tetragonal ordered Sr0.5Ca0.5MoO4 [I-4m2], neutral strontium self-interstitial (Sr_i), 36-atom supercell by DFT (LDA) → theoretical widest gap near the Fermi level 3.506 eV, theoretical gap between filled and empty levels 0.080 eV
CaB2SiO6 [R-3], Ga substituting for B, 7.14% Ga by DFT (PBEsol) → theoretical widest gap near the Fermi level 5.535 eV, theoretical gap between filled and empty levels 5.535 eV
montebrasite (LiHAlPO5), neutral lithium antisite on the aluminum site (Li_Al) (site 1 of 2), 36-atom supercell by DFT (PBEsol) → theoretical widest gap near the Fermi level 5.853 eV, theoretical gap between filled and empty levels 0.000 eV
orthorhombic Cu2HgSnSe4 [Pmn21], gallium dopant on a tin site (Ga_Sn), substitution level 1/4 by BEEF-vdW → theoretical widest gap near the Fermi level 0.227 eV, theoretical gap between filled and empty levels 0.000 eV; vs experiment: undoped Cu2HgSnSe4 (stannite, I-42m): band gap 0.17 eV (300 K, direct)
tetragonal AgGaS2, bismuth dopant on a gallium site (Bi_Ga), substitution level 1/8 by DFT (PBEsol) → theoretical widest gap near the Fermi level 1.045 eV, theoretical gap between filled and empty levels 1.045 eV; vs experiment: undoped AgGaS2 (I-42d): band gap 2.7 eV (300 K, thermal gap)
Cd3HgSe4 [Pm], P substituting for Se (site 3 of 4), 6.25% P by B1WC → theoretical widest gap near the Fermi level 0.469 eV, net spin moment of the cell 1 μB, largest spin moment on one atom 0.089 μB
monoclinic Sn3Pt2S10 [C2/m], chlorine dopant on a sulfur site (Cl_S) (site 1 of 5), substitution level 1/30 by HSE06+D3(BJ) → theoretical widest gap near the Fermi level 1.911 eV, theoretical gap between filled and empty levels 0.000 eV
CdI2-type NiO2, boron dopant on an oxygen site (B_O), substitution level 1/18 by PBEsol+SOC (remark: doubtful) → theoretical widest gap near the Fermi level 0.206 eV
MgCd2Zn3O6 [Pm], In substituting for Cd (site 1 of 2), 1 in 4 by DFT (r2SCAN) → theoretical widest gap near the Fermi level 0.763 eV, theoretical gap between filled and empty levels 0.000 eV
Al7P2As3Sb2 [R3m] by Hartree-Fock → theoretical widest gap near the Fermi level 6.101 eV, theoretical gap between filled and empty levels 6.101 eV
monoclinic ordered Sn0.125Si0.875C [C2], neutral vacancy on the carbon sublattice (V_C) (site 3 of 4), 48-atom supercell by GW (G0W0 from r²SCAN) (remark: doubtful: the run may have ended in a false, metastable or unconverged electronic or spin state) → theoretical widest gap near the Fermi level 1.200 eV, theoretical gap between filled and empty levels 0.677 eV
rhombohedral SrMgS2O8 [R-3], neutral oxygen self-interstitial (O_i), 48-atom supercell by hybrid DFT (HSE06) → theoretical widest gap near the Fermi level 7.410 eV, theoretical gap between filled and empty levels 7.410 eV